First-principles data

[GGA-PBE] Co₂AlSi₂ (cobalt aluminum silicide) (P3̄m1, no. 164), [112̄0], [0001] shear strain component = +3.38%: avg. NN distance r_NN = 2.291 Å, minimum first-shell distance around Al = 2.386 Å, longest Al bond length in the first coordination shell = 2.395 Å
[GGA-PBE] GeSSe, 2D sheet: avg. NN distance r_NN = 2.494 Å, thickness excluding van der Waals radii = 2.913 Å, unit-cell edge length a = 3.538 Å, ⟨d⟩ from the Ge site to its 6 NNs = 2.509 Å
[GGA-PBEsol] ω-Nb (P6/mmm): c44 = -3.37 GPa
[SCAN] GaBAsSb (R3m, no. 160): near-Fermi-level density of states (DOS, window half-width ≈ 0.2 eV) = 0.340 states/eV per atom, Fermi-surface average of v_F = 9.504 10⁵ m/s
[GGA-PBE] V₂Nb₂MoC₅ (vanadium niobium molybdenum carbide) (R3̄m, no. 166): near-Fermi-level density of states (DOS, window half-width ≈ 0.2 eV) = 0.535 states/eV per atom
[optB88-vdW] WMoTe4 (P-6m2): G_VRH = 25.04 GPa, Young's modulus E in the Hill approximation = 61.37 GPa, c11 = 119.3 GPa, c12 = 32.01 GPa, c13 = 10.71 GPa
[GGA-PBE] Ta₃W₂C₅ (tantalum tungsten carbide) (Immm, no. 71), (001) in-plane biaxial strain of +1%: near-Fermi-level density of states (DOS, window half-width ≈ 0.2 eV) = 0.414 states/eV per atom, E_strained − E_unstrained = 4.494 meV per atom, average in-plane normal stress (+ tensile, − compressive) = 6.367 GPa
[GGA-PBEsol] GaAl₂N₃ (gallium aluminum nitride) (Cm, no. 8): atomic volume = 10.8 Å³ per atom